Simulation summary

HfZrO4 (space group Pc), Sr on Hf's site next to interstitial H, polar orthorhombic phase, Hf and Zr in alternate (001) planes, charge 0, spin 1/2, about C1 symmetry, nucleus: Sr with 8 O at 2.30 to 3.03 Å and 1 H at 2.81 Å, part of the defect, 2.32 Å from the atom with the most spin
functional: HSE06 hybrid DFT
remark: this charge is never the stable one
Nf↑ − Nf↓ in the atom's PAW sphere: 0.003 electrons